DFT results

[PBEsol+D3(BJ)] NiAs-type barium monoxide in No. 194, Rb-for-Ba substitution, sublattice concentration 1/18 (remark: doubtful: it includes the strain energy of another functional's geometry): energy of substitution = 3.65 eV
[DFT (PBEsol)] cuprous mercuric iodide in No. 111, Br-for-I substitution, sublattice concentration 1/16: energy of substitution = -0.10 eV
[r2SCAN meta-GGA] TiSi₂C₃ in No. 8, Al-for-Si substitution (site 1 of 4), sublattice concentration 1/16: energy of substitution = 1.36 eV
[SevenNet-0 (machine-learned potential)] Mo₃Te₄ in No. 148, I-for-Te substitution (3-fold site), sublattice concentration 1/16: energy of substitution = -0.23 eV
[r2SCAN+SOC] zinc metagermanate ilmenite, Te-for-Zn substitution, sublattice concentration 1/8: energy of substitution = 6.26 eV
[DFT (PBEsol)] trirutile MgBi₂O₆, Mo-for-Mg substitution, sublattice concentration 1/4: energy of substitution = -0.97 eV
[DFT (PBEsol)] Rb₂PoCl₆ in No. 87, vanadium-for-Po substitution, sublattice concentration 1/4: energy of substitution = -1.85 eV
[r2SCAN+SOC] La₃Bi₂S in No. 164, C-for-S substitution, sublattice concentration 1/4 (remark: doubtful: it includes the strain energy of another functional's geometry): energy of substitution = 4.97 eV
[r2SCAN+D3(BJ)-ATM] double perovskite strontium aluminum tantalate, In-for-Sr substitution, sublattice concentration 1/8: energy of substitution = 6.19 eV
[DFT (PBEsol)] molybdenum mononitride in No. 156, vanadium-for-Mo substitution, sublattice concentration 1/18: energy of substitution = -1.89 eV
[SevenNet-l3i5 (machine-learned potential)] lead tetroxide in No. 135, Cd-for-Pb substitution (6-fold site), sublattice concentration 1/12: energy of substitution = 1.22 eV
[r2SCAN meta-GGA] Ti₂Ru₃Ir₃Al₄ in No. 44, Fe-for-Ir substitution (next to 6 Al, 4 Ir, 2 Ru and 2 Ti), sublattice concentration 1/6: energy of substitution = 1.95 eV
[PET-MAD-S 1.6 (machine-learned potential)] La₂AgAl₇ in No. 99, Ga-for-Al substitution (site 4 of 5), sublattice concentration 1/28: energy of substitution = -0.15 eV
[DFT-LDA] Cr6AlP in Pm-3, Bi substituting for P, 1 in 4 (remark: doubtful: it includes the strain energy of another functional's geometry): energy of substitution = 4.84 eV
[TM] β-mercury tetraborate, Ga-for-Hg substitution, sublattice concentration 1/4 (remark: doubtful: it includes the strain energy of another functional's geometry): energy of substitution = -0.91 eV
[SCAN+rVV10] Ba₃Cu₄P₄ in No. 164, As-for-P substitution (3-fold site), sublattice concentration 1/12 (remark: doubtful: it includes the strain energy of another functional's geometry): energy of substitution = 0.09 eV